DFT results

crystal, symmetry, functional, volume [Å³/atom]
Ce2SnO6, P-3m1, CHGNet 0.3.0+D3(BJ) (machine-learned potential), 12.7